Computed values

Calculations on AlH$_3$(N(CH$_3$)$_3$) on the Al-terminated RuAl(100) surface with detailed balance with unit sticking on RPBE//rev-vdW-DF2 (remark: the same calculation in rev-vdW-DF2 missed its lab check on binding energies) yield a log10 of the desorption rate constant in s⁻¹ at 200 °C of 5.5, a log10 of the desorption rate constant in s⁻¹ at 300 °C of 7.7 and a log10 of the desorption rate constant in s⁻¹ at 400 °C of 9.2. With transition-state theory on ωB97M-V//r2SCAN+rVV10, we obtain for the reaction O-H* + Hf(MeCp)2Me2 → O-Hf(MeCp)Me2* + MeCpH (Hf(MeCp)2Me2 = dimethylbis(methylcyclopentadienyl)hafnium) at a full inhibitor layer of acetic acid (bound by AcOH + OH* → C2H3O2* + H2O; 6.7 per nm²), less one molecule per cell, on amorphous HfO$_2$ surface bearing 6.7 OH groups per nm² (1.19 nm² cell, gas at 10 Pa) (remark: not checked against measurements; a higher saddle may lie on the way; a surface atom is drawn up, over an unknown barrier; from a constrained structure, not a true saddle; one patch of a glass that a learned potential made; the true top may be higher; with estimated vibrations) a log10 of the forward rate constant from the adsorbed state (s⁻¹) at 250 °C of -11.3. With harmonic transition-state theory on optB88-vdW//rev-vdW-DF2, we obtain for CNH(a) → NH(a) + C(a) on the ruthenium (10$\bar{1}$5) surface (remark: the same calculation in rev-vdW-DF2 missed its lab check on barriers) a log10 k$_{fwd}$ (s⁻¹) at 200 °C of 1.9, a log10 k$_{fwd}$ (s⁻¹) at 300 °C of 3.8, a log10 k$_{fwd}$ (s⁻¹) at 400 °C of 5.2 and a log10(k$_{rev}$/s⁻¹) at 300 °C, per site at unit coverages of 4.1. With PBE0-D3(BJ)//ωB97X-D3(BJ), we obtain for electron-impact dissociative attachment of BH$_2$(CF$_3$) gas forming BH(CF$_3$) and H⁻ (remark: not checked against measurements) a 0 K thermochemical threshold energy of 3.80 eV. Calculations on an In atom (neighbours O at 2.07, 2.10, 2.14 and 2.14 Å; nearest metal In at 3.15 Å; 4.55 Å from the defect) at an O vacancy (charge +1; the missing O was bonded to 2 Ga and 1 Zn; nearest metals Zn at 1.8 Å, Ga at 1.8 Å, Ga at 2.8 Å, Ga at 3.7 Å and In at 3.9 Å) in amorphous InGaZnO$_4$ with a low mass density of 5.24 g cm⁻³ with HSE06 on r2SCAN geometries (remark: not checked against measurements; a learned potential made the glass; this method's Ga and In couplings were 30 to 70% too small in two measured radicals; the isotropic part lacks core polarization; this form is never the stable one in HSE06) yield an A$_{iso}$(¹¹⁵In) of 116 MHz, a smallest-magnitude principal value of the ¹¹⁵In hyperfine tensor of 114 MHz, a ¹¹⁵In hyperfine coupling tensor principal component (intermediate in magnitude) of 114 MHz and a ¹¹⁵In A-tensor principal value (largest by absolute value) of 121 MHz. With r2SCAN, we obtain for the fcc Al(111) / L12 Al3Sc(111) junction (listed from the bottom up, matched at 4:1 surface cells, strained by up to 1.2%, close-packed rows parallel) (remark: an idealized interface) a bottom Al net Bader charge per unit interface area of -1.0 e/nm² and a net Bader charge per unit area on the top Al$_3$Sc of 1.0 e/nm². Calculations on the etch step F2(g) → F (on 1 Al) + F (on 1 O) (F2 breaking its F-F bond) on bare α-Al2O3(0001) (1.37 nm² cell) with HSE06-D3(BJ)//r2SCAN+rVV10 (remark: not checked against measurements) yield an energy of the product state with respect to the non-interacting reactants of -2.96 eV. Calculations on substitutional Ta on one Si site 0.5 Å below the Si-terminated (112) surface of tetragonal MoSi$_2$ with rev-vdW-DF2 yield a vertical position of Ta above the clean surface's outermost atoms of -0.49 Å, a Ta displacement from the ideal lattice site of 0.41 Å, a distance from the tantalum atom to its nearest silicon neighbor of 2.47 Å, a distance from the tantalum atom to its nearest molybdenum neighbor of 2.64 Å, a partial charge on Ta from Bader analysis of 0.78 e and a largest host-lattice atomic displacement u$_{max}$ of 0.44 Å. Calculations on [ZnF$_3$(OH)]²⁻ in aqueous solution (tetrahedral, singlet) with B3LYP-D4/C-PCM with no outer waters yield a largest harmonic vibrational wave number ν̃ of 3811 cm-1. Calculations on Lu$_5$Sn$_3$ [#193] (r2SCAN structure) with PBEsol + Boltzmann transport with a constant mean free path (remark: the same calculation in r2SCAN missed its lab check; may not be converged) yield an effective carrier density derived from the magnitude of the averaged Hall coefficient at 295 K of 0.553 ×10²² cm⁻³ and a Hall-effect mobility at 295 K per nm of carrier mean free path of 3.00 cm2/V·s. Calculations on the gas-phase dissociative ionization e⁻ + InMe(Me-amd) → InMe⁺ + Me-amd + 2 e⁻ (Me-amd: N,N'-dimethylacetamidinato) with ωB97M-V//ωB97X-D3(BJ) (remark: not checked against measurements) yield a 0 K thermochemical threshold energy of 9.34 eV. Calculations on water-induced silicon–oxygen bond rupture in a cluster model of P2O5–SiO2 glass, Si(OH)$_3$-OPO(OH)$_2$, in aqueous media (3 further explicit waters, in pure water, associative path) with r2SCAN-D4/SMD//B3LYP-D4 (remark: this method missed its lab check) yield a free energy of activation ΔG$_{act}$ (25 °C, max. rise from reactants or any prior minimum) of 43.8 kJ mol⁻¹ and a log10 of the Eyring rate constant per bond (s⁻¹) in pure water at 25 °C of 5.1. With DLPNO-CCSD(T)/CBS//B3LYP-D4 plus ωB97M-V/SMD solvation, we obtain for the aqueous-phase attack of the OH⁻ ion that cleaves the Si–N bond of Si(OH)$_3$-NHSiH$_3$ (a cluster representing silicon nitride) (3 further explicit waters, etchant at 1 mol/L, associative path) (remark: this method missed its lab check; ωB97M-V's Si-N barriers are far below those from measured etch rates) a free energy of activation ΔG$_{act}$ (25 °C, max. rise from reactants or any prior minimum) of 60.0 kJ mol⁻¹ and a decadic logarithm of the Eyring–Polanyi rate per bond in s⁻¹ at 25 °C with etchant at 1 mol dm⁻³ of 2.3. Calculations on the reaction Ti* + 2 BF3(g) → [2 B in Ti's place, with 2 F adsorbed]* + TiF4(g) at a top Ti atom (originally bonded to 5 O) on bare rutile TiO2(110) (1.15 nm² cell) with r2SCAN+rVV10 (remark: not checked against measurements; sensitive to the slab's thickness; the new atom lies far from the old one's site) yield an energy change of the conversion reaction of -1.25 eV. Calculations on the reaction 3 CoSi(s) + CoH(PF3)4(g) → 4 CoP(s) + 3 SiF4(g) + 1/2 H2(g) with RPBE//rev-vdW-DF2 (remark: this method missed its lab check, putting depositions too far uphill) yield a reaction energy (electronic) of -8.66 eV, a reaction free energy at 200 °C with each gas at 1 bar of -10.36 eV, a reaction free energy at 300 °C with each gas at 1 bar of -10.67 eV and a reaction free energy at 400 °C with each gas at 1 bar of -10.99 eV. Calculations on an isolated neutral Na–Tc atom pair (lowest electronic state found, spin-unrestricted) with scalar-relativistic r2SCAN yield a ⟨S**2⟩ at r = 0.2 Å of 6.00, a ⟨S**2⟩ at r = 0.25 Å of 0.00, a ⟨S**2⟩ at r = 0.3 Å of 0.00, a ⟨S**2⟩ at r = 0.35 Å of 0.00, a ⟨S**2⟩ at r = 0.4 Å of 0.00 and a ⟨S**2⟩ at r = 0.45 Å of 2.01. Calculations on layered hexagonal AlN, held flat, with Hf substituted on 6.25% of cation sites and 2.08% of cation sites left vacant for charge compensation (stress-free, one quasi-random Al44Hf3N48 cell) with PBEsol (remark: not checked against measurements) yield an energy relative to the wurtzite phase of 142.8 meV per formula unit. With HSE06 on r2SCAN geometries, we obtain for an O atom (bonded to 2 Ga and 1 Zn; 3.75 Å from the defect) at an O vacancy (charge 0; the missing O was bonded to 1 Ga and 2 Zn; nearest metals Ga at 1.5 Å, Zn at 1.6 Å, Zn at 2.0 Å, Ga at 3.1 Å and Zn at 3.6 Å) in amorphous Ga-Zn oxide (Ga:Zn = 1:2) (remark: such values missed their lab check; a learned potential made the glass) a NQCC C_Q for ¹⁷O of 5.60 MHz. Calculations on one He atom in Si$_3$N$_4$ with an amorphous structure (at one cell's lowest site, centred 2.7 Å from the nearest atom of the undisturbed glass, closest contact He to N 2.72 Å, at rest) with r2SCAN+rVV10 (remark: a learned potential made the glass) yield a harmonic vibrational frequency of the guest's highest mode with the glass atoms frozen of 290 cm-1, a 2nd largest harmonic wavenumber of the guest species with the host immobilized of 220 cm-1 and a 3rd highest harmonic vibrational wavenumber of the guest in the rigid glass of 210 cm-1. With optB88-vdW//rev-vdW-DF2, we obtain for the reaction Ta(CH3O)5* → Ta(CH3O)4* + CH3O* on Al-terminated Al3Ta(110) (remark: this method puts whole depositions too far uphill) a reaction energy E$_{rxn}$, non-interacting separate adsorbates of -0.15 eV. Calculations on a surface O atom (bonded to Ir, and to C of the adsorbate; 0.8 Å above the adsorbate-free surface's top heavy atom) beside reacted acetic acid (split into C2H3O (on Ir and O) and OH (on Ir)) on 0.25 ML O(fcc)/Ir(111)-(2×2) (coverage 0.98 per nm²) with RPBE ΔSCF on r2SCAN+rVV10 geometries (remark: other products may be lower) yield an O 1s BE (vs. E$_F$, one-point calibration to experiment) of 531.14 eV. Calculations on Al on C's site next to interstitial H in C [Fd-3m] (charge 0, atom: Al with 1 H at 1.45 Å and 6 C at 1.72 to 2.34 Å, part of the defect) with r2SCAN ΔSCF (remark: such values missed their lab check, which had only other elements) yield an Al 2p core-level binding energy shift relative to substitutional Al on the C site in charge state -1 of 2.42 eV, an Al 2p initial-state CLS vs. Al_C (q = -1) of 2.37 eV and a final-state component of the Al 2p CLS (vs. Al_C with q = -1) of 0.05 eV. With r2SCAN+rVV10, we obtain for a shorted capacitor of wurtzite Al0.67Sc0.33N (0001) on Pt(111) and under Ti-ended TiN(111) (8 cation planes thick, ordered alloy with zigzag chains of the rarer cation, fcc Pt and rock-salt TiN strained to fit the film, abrupt single-domain model, polarized toward the top interface, at the interface that the polarization points away from) (remark: not checked against measurements; the top electrode is strained by up to 5.6%) a number of contacts per unit area between film Al and electrode Pt atoms of 21.7 per nm², a minimum Al(film)–Pt(electrode) interatomic distance d$_{min}$ of 3.01 Å and a mean separation of film Al and electrode Pt atoms in contact across the interface of 3.05 Å. With r2SCAN+SOC + Boltzmann transport with a constant mean free path, we obtain for IrIn$_3$ [#62] (r2SCAN structure, axes c < a < b) (remark: not checked against measurements) a [ρ(B) − ρ(0)]/ρ(0) (orbital, B ⊥ J, mean of three axes, Bλ = 100 T nm) of 3.9 %, a [ρ(B) − ρ(0)]/ρ(0) (orbital, B ⊥ J, mean of three axes, Bλ = 1000 T nm) of 90 %, an orbital contribution to the longitudinal magnetoresistance at Bλ = 100 T nm, averaged over x, y and z of 1.8 % and an orbital contribution to the longitudinal magnetoresistance at Bλ = 1000 T nm, averaged over x, y and z of 30 %. Calculations on the first intermediate in the aqueous cleavage of the Y-O bond of Y(OH)2(H2O)-OY(OH)2(H2O) (a cluster model of Y2O3) by H2O2 (keeping its O-O bond) (3 further explicit waters, etchant at 1 mol/L, a path on which the metal first binds the new group; at this point: with the bond whole and a new group other than water on the metal) with ωB97M-V/SMD//B3LYP-D4 yield a Wiberg index of the scissile Y–O bond to the leaving group of 0.44, an intrinsic atomic orbital (IAO) charge on the Y center of 1.46 e and an IAO charge q(O) of the leaving atom of -0.85 e. Calculations on a 3-layer stack of BN in Ab Ba Ab stacking (sites lettered from the bottom, anions in capitals) with rev-vdW-DF2 with spin-orbit coupling (remark: not checked against measurements) yield a valence band maximum with respect to the top-side vacuum level, at 0.93 of the Γ→K distance of -6.025 eV, a fraction of the VBM state localized on layer 1 from the bottom of 28 %, a fraction of the VBM state localized on layer 2 from the bottom of 44 %, a fraction of the VBM state localized on layer 3 from the bottom of 28 %, a CBM at M vs. vacuum (top surface) of -1.718 eV and a CBM weight on layer 1 from the bottom of 23 %. With transition-state theory on rev-vdW-DF2//r2SCAN+rVV10, we obtain for the reaction Sn-O-H* + HfCl4 → Sn-O-HfCl3* + HCl (next cycle's ligand exchange; following O-H* + SnCl4 → O-SnCl3* + HCl and then O-SnCl3* + H2O → O-SnCl2(OH)* + HCl and then O-SnCl2(OH)* + H2O → O-SnCl(OH)2* + HCl and then O-SnCl(OH)2* + H2O → O-Sn(OH)3* + HCl; the grafted Sn is bonded to one O and one OH of the surface) on α-cristobalite SiO2(101) with 4.9 single silanols per nm² (1.63 nm² cell) (remark: r2SCAN+rVV10 missed its lab check on barriers; a lower path may exist; the products lie above the transition state) a lg(k/s⁻¹), adsorbed state → TS, at 100 °C of 1.4, a lg(k/s⁻¹), adsorbed state → TS, at 200 °C of 4.0, a lg(k/s⁻¹), adsorbed state → TS, at 300 °C of 5.7 and a lg(k/s⁻¹), adsorbed state → TS, at 400 °C of 6.9. Calculations on the reaction MoF3* → MoF2* + F* on Mo(110) with optB88-vdW//rev-vdW-DF2 (remark: the same calculation in rev-vdW-DF2 missed its lab check) yield an activation energy (E$_a$) relative to the adsorbed reactant state of 0.33 eV. With RPBE, we obtain for interstitial H at the coincidence interface of Al-terminated θ-CuAl2(001) with Ti(0001) (one solute atom per 1.08 nm², matched at 3:15 surface cells, rotated by 15°, Ti strained by 0.1% and -3.6%) (remark: the same calculation in r2SCAN missed its lab check; an idealized interface, with no sites tried inside the Ti; the partner has distorted; the interface was relaxed in a higher electronic state; the conductor would break within itself first) a change in ideal work of separation per segregant atom, Rice-Wang thermodynamic model, segregant on the CuAl$_2$ fracture surface (negative if embrittling) of 0.39 eV. With DD-RSH-CAM, we obtain for a Sc-on-C substitution (ScC) in 4H-SiC (on the 2b site with 4 Si neighbours at a mean 1.88 Å) (remark: less sure for a partly filled d or f shell; a charge may not be stable; a lower state may be missing; this method missed its lab check) a (+3/+4) transition level above the valence band of 0.11 eV and a (+3/+4) transition level below the conduction band of 3.23 eV. Calculations on MoO2Cl2 adsorbed on a full inhibitor layer of butanethiol (bound by BuSH → C4H9S* + ½ H2; 6.1 per nm²) on clean Cu(111) surface (1.48 nm² cell) with rev-vdW-DF2//r2SCAN+rVV10 (remark: not checked against measurements) yield an adsorption energy for molecular (undissociated) adsorption, negative if favorable of -0.50 eV. With PBE0-D3(BJ), we obtain for the gas-phase reaction SiHEt3 → SiEt3 + H a BDE_298 of 372.8 kJ mol⁻¹ and a ΔS$_{rxn}$ at 298 K and 1 bar of 119 J/(mol K).